crystal & case & method & remark & result \\
\hline
hydroxylated monoclinic HfO2(001), with 7.6 bridging OH per nm² & Cl atom (bonded to Hf, and to Hf of the surface) of intact adsorbed HfCl4, coverage 0.95 per nm² & r²SCAN ΔSCF on r²SCAN+rVV10 geometries & not checked against measurements; partly dissociated, with a bond stretched by over 18% & Cl 2p3/2 core-electron binding energy shift (ΔCEBE) relative to Cl bound to Hf in an isolated HfCl₄ molecule -2.81 eV; initial-state contribution to the Cl 2p3/2 core-level shift relative to Cl bonded to Hf in gas-phase HfCl₄ -1.51 eV; final-state contribution to the Cl 2p3/2 core-level shift relative to Cl bonded to Hf in gas-phase HfCl₄ -1.30 eV \\
pristine copper (111) substrate & Cl atom (in a molecule with no bond to the surface; bonded to Si; one of 3 alike) of intact adsorbed Si(nPr)Cl3, surface coverage 1.14 nm⁻² & PBEsol ΔSCF on r²SCAN+rVV10 geometries & not checked against measurements; at best metastable, as a reacted form is lower & core-level Cl 2p3/2 binding-energy shift (relative to Cl bonded to Si in gaseous Si(nPr)Cl3, after adding the adsorbate-free surface's work function) -1.11 eV \\
p(2×2) asymmetric-dimer reconstruction of clean Ge(100) & Cl atom (bonded to Ge of the surface) of the adsorbed product of the step AlCl3 → AlCl2* + Cl*, surface coverage 0.78 nm⁻² & r²SCAN ΔSCF on r²SCAN+rVV10 geometries & not checked against measurements; the product may have lower forms & Cl 2p3/2 core-electron binding energy shift (ΔCEBE) relative to Cl bound to Al in an isolated AlCl₃ molecule -3.39 eV; initial-state contribution to the Cl 2p3/2 core-level shift relative to Cl bonded to Al in gas-phase AlCl₃ -0.89 eV; final-state contribution to the Cl 2p3/2 core-level shift relative to Cl bonded to Al in gas-phase AlCl₃ -2.50 eV \\
hydroxylated wurtzite ZnO(0001) surface with 5.6 OH per nm² in bridge sites & Cl atom (bonded to Cl, and to O of the surface) of intact adsorbed Cl2, surface coverage 0.92 nm⁻² & PBEsol ΔSCF on r²SCAN+rVV10 geometries & not checked against measurements; the slab has an unscreened polarization field; partly dissociated, with a bond stretched by over 18%; at best metastable, as a reacted form is lower; a bond of the surface opens; less sure, as electrons probably drifted into a level that the hole pulls down & Cl 2p3/2 binding energy minus that of Cl bonded to Cl in gaseous Cl₂ -4.41 eV \\